Computed values

DFT-r2SCAN run on TiZrPr₂As₂ (space group P4̄m2) finished: formation enthalpy = -1.11 eV per atom
r2SCAN+rVV10 run on Cu2MgO4 (space group R-3m) finished: formation enthalpy = -1.17 eV per atom
DFT-r2SCAN run on Li7Rh (space group I41/amd) finished: formation enthalpy = -0.01 eV per atom
DFT-r2SCAN run on Hf2WRe3 (space group Ama2) finished: formation enthalpy = -0.39 eV per atom
r2SCAN+rVV10 run on LiAgAl2Te4 (space group I-42m) finished: formation enthalpy = -0.59 eV per atom
optB86b-vdW run on IrTeBr (space group C2/m) finished: formation enthalpy = -0.19 eV per atom
DFT-PBEsol run on alpha-quartz beryllium fluoride (space group P3₁21) finished: formation enthalpy = -3.25 eV per atom [experiment: formation enthalpy = -1026.8 kJ/mol (quartz type, 298 K)]
DFT-PBE run on rock-salt zinc telluride finished: formation enthalpy = -0.17 eV per atom [experiment: ZnTe (zincblende (B3), F-43m): formation enthalpy = -120 kJ/mol (298 K)]
DFT-r2SCAN run on RbH2AsO4 (space group Fdd2) finished: formation enthalpy = -1.47 eV per atom
r2SCAN+U run on Pb2Mn2CrO9 (space group P-1) finished: formation enthalpy = -1.73 eV per atom
r2SCAN+U run on cubic Mn₇NaO₁₂ finished: formation enthalpy = -1.98 eV per atom
r2SCAN+rVV10 run on VCuRb₂S₄ (space group F222) finished: formation enthalpy = -1.21 eV per atom
DFT-r2SCAN run on ZnHg₂Pt₄Mg (space group P4/mmm) finished: formation enthalpy = -0.41 eV per atom
DFT-PBE run on AlSrBaLiO₄ (space group Cmc2₁) finished: formation enthalpy = -2.64 eV per atom
DFT-r2SCAN run on Ni₇Mg₄Gd₈ (space group Amm2) finished: formation enthalpy = -0.25 eV per atom
DFT-r2SCAN run on Si₂O₃Br₂ (space group P4̄) finished: formation enthalpy = -2.23 eV per atom